HISS gives a missing fluorine atom (V_F) in fluorite calcium fluoride (spin-polarized, total moment 1 μB at charge state 0 and 0 μB at charge state -1) a ΔQ (0/-1) of 2.14 amu^½ Å and a ΔR_max between charge states 0 and -1 of 0.13 Å.
DD-r²SCAN predicts that interstitial O next to interstitial O in InGaZnO4 (space group P2/m) (with its cations ordered, net spin 0 μB at charge 0 and 1 μB at charge -1, in a metastable form at charge 0) (remark: it has rearranged away from the named sites; one charge is never the lowest (negative U); the pair isn't bound at some charges) has a ΔQ (0/-1) of 7.95 amu^½ Å and a ΔR_max between charge states 0 and -1 of 1.30 Å.
hybrid DFT (HSE06) gives interstitial C near the interface of SiO2 on 4H-SiC(1-100) (1.0 Å into the amorphous SiO2 from interface 2, bonded to 1 C + 1 O at charge +2, bonded to 1 C + 1 O + 1 Si at charge -2) (remark: one site in one model; includes a wider rearrangement of the stack; the defect moves or rebonds away from this site; not converged with the cell's size; this method missed its lab check; includes rebonding) a ΔQ (+2/0) of 14.9 amu^½ Å.
hybrid DFT (HSE06) predicts that a missing oxygen atom next to substitutional silicon on the hafnium site (V_O–Si_Hf) in monoclinic hafnium oxide (O site, CN = 3 (Hf), d_avg = 2.08 Å, M = 0 μB (q = +2), 1 μB (q = +1)) (remark: one charge is never the lowest (negative U)) has a ΔQ (+2/+1) of 4.84 amu^½ Å and a ΔR_max between charge states +2 and +1 of 0.41 Å.
DD-r²SCAN gives substitutional carbon on the silicon site next to substitutional boron on the silicon site (C_Si–B_Si) in beta-silicon nitride (space group No. 176) (spin magnetic moments of 2 and 1 μB in charge states +1 and 0, respectively, metastable in charge state +1) a ΔQ (+1/0) of 1.40 amu^½ Å and a ΔR_max between charge states +1 and 0 of 0.21 Å.
hybrid DFT (HSE06) gives Zn_Al defect near the interface between amorphous Al2O3 and the amorphous InGa3Zn2O8 beneath it (0.2 Å deep in the a-Al2O3 layer measured from interface 2, bonded to 4 O) (remark: one site in one model; involves a charge at which the stack's own anions bond to each other; this method missed its lab check; includes rebonding) a ΔQ (+1/-1) of 9.7 amu^½ Å.
hybrid DFT (HSE06) predicts that Ta on Al's site in alpha-Al2O3 (space group R-3c) (net spin 1 μB at charge -3 and 0 μB at charge -4, in a metastable form at charge -4) (remark: one charge is never the lowest (negative U)) has a ΔQ (-3/-4) of 2.15 amu^½ Å and a ΔR_max between charge states -3 and -4 of 0.25 Å.
HISS gives an interstitial hydrogen atom next to substitutional tantalum on the hafnium site (H_i–Ta_Hf) in ordered Hf0.5Zr0.5O2 (space group No. 7) (spin-polarized, total moment 0 μB at charge state -2 and 1 μB at charge state -3) a ΔQ (-2/-3) of 2.37 amu^½ Å and a ΔR_max between charge states -2 and -3 of 0.20 Å.
HISS gives substitutional technetium on the silicon site (Tc_Si) in α-quartz silica (spin-polarized, total moment 1 μB at charge state +2 and 2 μB at charge state +1) a ΔQ (+2/+1) of 2.21 amu^½ Å and a ΔR_max between charge states +2 and +1 of 0.25 Å.
hybrid DFT (HSE06) gives N_O defect near the interface between amorphous Al2O3 and the amorphous InGaZn4O7 beneath it (2.3 Å deep in the a-Al2O3 layer measured from interface 1, bonded to 4 Al) (remark: one site in one model; a metastable level; includes a wider rearrangement of the stack; not converged with the cell's size; this method missed its lab check; includes rebonding) a ΔQ (+4/+3) of 7.4 amu^½ Å.
DD-r²SCAN predicts that an interstitial nitrogen atom (N_i) in monoclinic zirconia (space group No. 14) (spin magnetic moments of 1 and 0 μB in charge states 0 and -1, respectively, metastable in charge state 0) (remark: one charge is never the lowest (negative U)) has a ΔQ (0/-1) of 3.12 amu^½ Å and a ΔR_max between charge states 0 and -1 of 0.34 Å.
hybrid DFT (HSE06) gives the oxygen vacancy near the interface between HfO2 and In-terminated InP(001) (1.2 Å into the amorphous HfO2 from interface 1, the upper cation-terminated (001) face of InP against HfO2, at a site bonded to 2 Hf + 1 In) (remark: one site in one model; a nearby site is lower; a lower state of another sort isn't counted; a lower structure may be missing; this method missed its lab check; includes rebonding) a ΔQ (+2/0) of 23.8 amu^½ Å.
DFT (r2SCAN) gives a missing gallium atom next to substitutional silicon on the gallium site (V_Ga–Si_Ga) in wurtzite gallium nitride (spin-polarized, total moment 2 μB at charge state 0 and 1 μB at charge state -1) (remark: the spin is unsure) a ΔQ (0/-1) of 1.30 amu^½ Å and a ΔR_max between charge states 0 and -1 of 0.08 Å.
DD-r²SCAN predicts that an interstitial hydrogen atom next to a substitutional nitrogen atom (H_i–N_C) in cubic carbon (space group No. 227) (spin-polarized, total moment 1 μB at charge state +1 and 0 μB at charge state 0) has a ΔQ (+1/0) of 0.62 amu^½ Å and a ΔR_max between charge states +1 and 0 of 0.13 Å.
DD-r²SCAN predicts that a missing gallium atom next to substitutional nitrogen on the oxygen site (V_Ga–N_O) in beta-gallium oxide (CN(Ga site) = 4 O at 1.84 Å on average, CN(O site) = 3 Ga at 1.87 Å on average, total moment 0 μ_B in the +2 charge state and 1 μ_B in the +1 charge state) (remark: one charge is never the lowest (negative U); the same atoms are lower as another defect; it has rearranged away from the named sites) has a ΔQ (+2/+1) of 2.87 amu^½ Å and a ΔR_max between charge states +2 and +1 of 0.19 Å.
hybrid DFT (HSE06) gives a missing carbon atom next to substitutional phosphorus on the silicon site (V_C–P_Si) in 4H-silicon carbide (at the hexagonal Si site and the quasi-cubic C site, total magnetic moment 0 μB (charge +3) and 1 μB (charge +2), metastable state of charge +2) (remark: the pair isn't bound at some charges) a ΔQ (+3/+2) of 1.89 amu^½ Å and a ΔR_max between charge states +3 and +2 of 0.21 Å.
hybrid DFT (HSE06) gives substitutional bismuth on the titanium site (Bi_Ti) in anatase titanium dioxide (spin-polarized, total moment 1 μB at charge state 0 and 0 μB at charge state -1) (remark: one charge is never the lowest (negative U)) a ΔQ (0/-1) of 1.56 amu^½ Å and a ΔR_max between charge states 0 and -1 of 0.12 Å.
DFT (r2SCAN) predicts that a missing magnesium atom (V_Mg) in cubic magnesium oxide (space group No. 225) (spin-polarized, total moment 1 μB at charge state -1 and 0 μB at charge state -2) (remark: less sure for a partly filled level) has a ΔQ (-1/-2) of 0.49 amu^½ Å and a ΔR_max between charge states -1 and -2 of 0.02 Å.
DFT (r2SCAN) predicts that an interstitial chromium atom next to a substitutional zinc atom (Cr_i–Zn_Si) in diamond cubic silicon (spin-polarized, total moment 3 μB at charge state +1 and 4 μB at charge state 0) has a ΔQ (+1/0) of 1.12 amu^½ Å and a ΔR_max between charge states +1 and 0 of 0.07 Å.
hybrid DFT (HSE06) predicts that substitutional carbon on the oxygen site (C_O) in hexagonal lanthanum oxide (space group No. 164) (spin magnetic moments of 1 and 2 μB in charge states +1 and 0, respectively, metastable in charge state +1) (remark: one charge is never the lowest (negative U); a lower electronic state was found) has a ΔQ (+1/0) of 2.66 amu^½ Å and a ΔR_max between charge states +1 and 0 of 0.11 Å.
HISS predicts that substitutional tellurium on the oxygen site (Te_O) in bixbyite indium oxide (spin-polarized, total moment 0 μB at charge state +2 and 1 μB at charge state +1) (remark: one charge is never the lowest (negative U)) has a ΔQ (+2/+1) of 3.57 amu^½ Å and a ΔR_max between charge states +2 and +1 of 0.22 Å.
DD-r²SCAN gives a missing silicon atom next to substitutional phosphorus on the silicon site (V_Si–P_Si) in zinc-blende Si0.5Ge0.5 (ordered alloy, total magnetic moment 0 μB for q = +1 and 1 μB for q = 0) (remark: the same atoms are lower as another defect; the spin is unsure) a ΔQ (+1/0) of 4.08 amu^½ Å and a ΔR_max between charge states +1 and 0 of 0.23 Å.
hybrid DFT (HSE06) gives In_Si defect near the interface between amorphous SiO2 and the amorphous InGaZnO4 beneath it (5.8 Å deep in the a-SiO2 layer measured from interface 2, bonded to 4 O) (remark: one site in one model; involves a charge at which the stack's own anions bond to each other; not converged with the cell's size; this method missed its lab check; includes rebonding) a ΔQ (+1/-1) of 17.2 amu^½ Å.
hybrid DFT (HSE06) gives substitutional aluminum on the scandium site (Al_Sc) in cubic scandium oxide (6-coordinate Sc site, mean Sc–O bond length 2.12 Å, spin-only moments 1 μB (charge +1) and 0 μB (charge 0), charge +1 in a higher-lying local minimum) a ΔQ (+1/0) of 2.09 amu^½ Å and a ΔR_max between charge states +1 and 0 of 0.19 Å.
hybrid DFT (HSE06) predicts that substitutional antimony on the hafnium site (Sb_Hf) in zircon-type hafnium silicate (spin-polarized, total moment 0 μB at charge state +1 and 1 μB at charge state 0) (remark: one charge is never the lowest (negative U)) has a ΔQ (+1/0) of 1.78 amu^½ Å and a ΔR_max between charge states +1 and 0 of 0.11 Å.
HISS gives substitutional ruthenium on the zinc site (Ru_Zn) in zincite (zinc oxide) (spin-polarized, total moment 5 μB at charge state +1 and 4 μB at charge state 0) a ΔQ (+1/0) of 1.43 amu^½ Å and a ΔR_max between charge states +1 and 0 of 0.12 Å.
HSE06+D3(BJ) gives substitutional S on the O site near the interface of amorphous Al2O3 on monolayer MoS2 (1.0 Å deep in the a-Al2O3 layer measured from interface 1, bonded to 3 Al) (remark: one site in one model; a metastable level; includes a wider rearrangement of the stack; not converged with the cell's size; this method missed its lab check; includes rebonding) a ΔQ (+2/+1) of 3.9 amu^½ Å.
DD-r²SCAN predicts that substitutional cobalt on the titanium site (Co_Ti) in tetragonal strontium titanate (spin magnetic moments of 1 and 2 μB in charge states 0 and -1, respectively, metastable in charge state -1) (remark: the spin is unsure; a lower electronic state was found; depends on the cell's size; may include a distortion of the host itself) has a ΔQ (0/-1) of 3.01 amu^½ Å and a ΔR_max between charge states 0 and -1 of 0.19 Å.
HISS gives substitutional titanium on the gallium site (Ti_Ga) in zinc-blende gallium phosphide (spin-polarized, total moment 1 μB at charge state 0 and 2 μB at charge state -1) a ΔQ (0/-1) of 1.06 amu^½ Å and a ΔR_max between charge states 0 and -1 of 0.04 Å.
DD-r²SCAN gives substitutional iridium on the gallium site (Ir_Ga) in zinc-blende gallium arsenide (space group No. 216) (spin-polarized, total moment 1 μB at charge state +1 and 2 μB at charge state 0) (remark: the spin is unsure) a ΔQ (+1/0) of 2.32 amu^½ Å and a ΔR_max between charge states +1 and 0 of 0.10 Å.
hybrid DFT (HSE06) predicts that O vacancy near the amorphous La2O3/amorphous SiO2 interface (3.3 Å deep in the a-SiO2 layer measured from interface 2, bonded to 2 Si) (remark: one site in one model; a nearby site is lower; a lower state of another sort isn't counted; this method missed its lab check; includes rebonding) has a ΔQ (+2/0) of 15.7 amu^½ Å.
hybrid DFT (HSE06) gives interstitial O near the interface of HfO2/SiO2 on Si(110) (1.6 Å into the amorphous HfO2 from interface 3, the second interface of SiO2 with HfO2, bonded to 2 Hf + 1 O at charge 0, bonded to 3 Hf at charge -2) (remark: one site in one model; one charge is only metastable; the defect moves or rebonds away from this site; its depth differs with its charge; this method missed its lab check; includes rebonding) a ΔQ (-1/-2) of 13.1 amu^½ Å.